r2SCAN gives Y$_2$AgAl$_3$ (Cm) an average net Bader charge per Y atom of 1.55 e, an average net Bader charge per Ag atom of -1.82 e and an average net Bader charge per Al atom of -0.43 e.
r²SCAN+rVV10 gives Rb2Tl2Te2Se (C2/m) an average net Bader charge per Rb atom of 0.80 e, an average net Bader charge per Tl atom of 0.42 e, an average net Bader charge per Te atom of -0.79 e and an average net Bader charge per Se atom of -0.87 e.
r2SCAN gives MgPdAgAl (F$\bar{4}$3m) an average net Bader charge per Mg atom of 1.61 e, an average net Bader charge per Pd atom of -1.69 e, an average net Bader charge per Ag atom of -1.12 e and an average net Bader charge per Al atom of 1.20 e.
r2SCAN predicts that Cr$_3$Ni$_{12}$Zn (P4/mmm) has an average net Bader charge per Cr atom of 0.85 e, an average net Bader charge per Ni atom of -0.24 e and an average net Bader charge per Zn atom of 0.31 e.
r2SCAN predicts that CoIn3 (P42/mnm) has an average net Bader charge per Co atom of -0.47 e and an average net Bader charge per In atom of 0.16 e.
r²SCAN+U gives RbPuV$_2$O$_8$ (C2/m) an average net Bader charge per Rb atom of 0.92 e, an average net Bader charge per Pu atom of 2.75 e, an average net Bader charge per V atom of 2.28 e and an average net Bader charge per O atom of -1.03 e.
r²SCAN+U predicts that NaPu4Br10 (I4/m) has an average net Bader charge per Na atom of 0.90 e, an average net Bader charge per Pu atom of 1.66 e and an average net Bader charge per Br atom of -0.75 e.
r²SCAN+rVV10 predicts that TiSnTe$_2$ (R$\bar{3}$m) has an average net Bader charge per Ti atom of 1.41 e, an average net Bader charge per Sn atom of 0.22 e and an average net Bader charge per Te atom of -0.82 e.